{"compound": "cubic HfN", "space_group": "Fm-3m, #225", "system": "Ru dissolved, rich limits set by the pure elements or spontaneous vacancies, ignoring other compounds", "method": "RPBE on r2SCAN geometries", "remark": "the same calculation in r2SCAN missed its lab check; this route is in doubt", "equilibrium activation energy of diffusion by Hf vacancies, from its most stable site (Hf-rich) [eV]": 3.26, "equilibrium activation energy of diffusion by Hf vacancies, from its most stable site (N-rich) [eV]": 2.50}